formula & space group & functional & mixing enthalpy with respect to F$\bar{4}$3m SiC and F$\bar{4}$3m SnC [meV per atom] \\
\hline
tetragonal ordered Sn$_{0.5}$Si$_{0.5}$C & P$\bar{4}$m2, tetragonal & SCAN & 110.7 \\